tetragonal KCdSb [#129], -1.5% uniaxial strain along [110] by AM05 → energy relative to the unstrained cell 0.859 meV/atom, uniaxial stress, positive in tension -0.537 GPa
rhombohedral Ce$_{2}$SrPbO$_{6}$ [#146], -1% biaxial strain in the (11-20) plane by MACE-MPA-0 (machine-learned potential) → energy relative to the unstrained cell 1.323 meV/atom, mean in-plane stress, positive in tension -1.285 GPa
trigonal ordered W$_{0.5}$Mo$_{0.5}$S$_{2}$ [#164], +1.5% biaxial strain in the (0001) plane by MACE-MPA-0+D3(BJ) (machine-learned potential) → energy relative to the unstrained cell 8.163 meV/atom, mean in-plane stress, positive in tension 4.717 GPa
SnBiInTe4, sheet, -0.75% biaxial strain in its plane by PBE → energy relative to the unstrained cell 0.967 meV/atom, mean in-plane stress, positive in tension -0.704 N/m
tetragonal Na$_{2}$MgZnAs$_{2}$ [#115], +2% biaxial strain in the (001) plane by PET-MAD-S 1.6 (machine-learned potential) → energy relative to the unstrained cell 4.625 meV/atom, mean in-plane stress, positive in tension 1.686 GPa
tetragonal LaPdGa$_{6}$ [#123], -3.6% biaxial strain in the (110) plane, other dimensions held by PBE (remark: doubtful) → energy relative to the unstrained cell 31.86 meV/atom
CoCu3 [Cmmm], +2% uniaxial strain along [100] by SevenNet-0 (machine-learned potential) → energy relative to the unstrained cell 1.574 meV/atom, uniaxial stress, positive in tension 2.093 GPa
orthorhombic Fe$_{2}$CoNi [#47], +3% biaxial strain in the (100) plane by EAM (force field) → energy relative to the unstrained cell 16.79 meV/atom, mean in-plane stress, positive in tension 7.535 GPa